{"compound": "monoclinic Sc7U2S10", "space_group": "#6", "method": "r2SCAN", "net moment [μB per atom]": 0.0}
{"compound": "orthorhombic RbOH", "space_group": "#36", "method": "PBE", "net moment [μB per atom]": 0.0}
{"compound": "tetragonal Zr5OsC3", "space_group": "#129", "method": "r2SCAN", "net moment [μB per atom]": 0.0}
{"compound": "NaMgCl3", "space_group": "R-3", "method": "r2SCAN0", "net moment [μB per atom]": 0.0}
{"compound": "elpasolite-type Cs2AgInF6", "method": "HSE06", "net moment [μB per atom]": 0.0}
{"compound": "tetragonal LiYSe2", "space_group": "#123", "method": "r2SCAN", "net moment [μB per atom]": 0.0}
{"compound": "Bi-IV", "method": "r2SCAN+rVV10", "net moment [μB per atom]": 0.0}
{"compound": "NaZnP", "space_group": "P63/mmc", "method": "PBE", "net moment [μB per atom]": 0.0}
{"compound": "cubic FeBe", "space_group": "#221", "method": "PBE", "net moment [μB per atom]": 0.8}
{"compound": "RbCr2F6", "space_group": "C2/m", "method": "r2SCAN+U", "remark": "the magnetic order is undecided", "net moment [μB per atom]": 0.4}
{"compound": "tetragonal RbAgZn2Se3", "space_group": "#131", "method": "r2SCAN", "net moment [μB per atom]": 0.0}
{"compound": "triclinic PN2H", "space_group": "#1", "method": "r2SCAN", "net moment [μB per atom]": 0.0}
{"compound": "TiNiAs", "space_group": "Pnma", "method": "r2SCAN", "net moment [μB per atom]": 0.0}
{"compound": "orthorhombic VOBr2", "space_group": "#40", "method": "r2SCAN+U+rVV10", "remark": "the magnetic order is undecided", "net moment [μB per atom]": 0.2}
{"compound": "HIO", "space_group": "Pnma", "method": "r2SCAN+D4", "net moment [μB per atom]": 0.0}
{"compound": "monoclinic NaSbO2", "space_group": "#15", "method": "HSE06", "net moment [μB per atom]": 0.0}
{"compound": "CuBr", "space_group": "P-43m", "method": "r2SCAN+D4", "net moment [μB per atom]": 0.0}
{"compound": "triclinic K4Na5Rh2O9", "space_group": "#2", "method": "r2SCAN", "net moment [μB per atom]": 0.0}
{"compound": "orthorhombic LiAgMg2F6", "space_group": "#71", "method": "r2SCAN", "net moment [μB per atom]": 0.0}
{"compound": "hexagonal SrMg2Rh3", "space_group": "#191", "method": "r2SCAN", "net moment [μB per atom]": 0.0}
{"compound": "monoclinic HfV2S4", "space_group": "#12", "method": "r2SCAN", "net moment [μB per atom]": 0.0}
{"compound": "tetragonal Hf3Zr2Ir13Pd2", "space_group": "#123", "method": "r2SCAN", "net moment [μB per atom]": 0.0}
{"compound": "monoclinic CaRuSiO5", "space_group": "#15", "method": "r2SCAN", "net moment [μB per atom]": 0.0}
{"compound": "LuAgTe2", "space_group": "P-421m", "method": "r2SCAN+rVV10", "net moment [μB per atom]": 0.0}